compound	symmetry	theory	calculated lowest direct band-gap energy E_dir [eV]
BeTiIrGa intermetallic	F-43m	r2SCAN0	2.093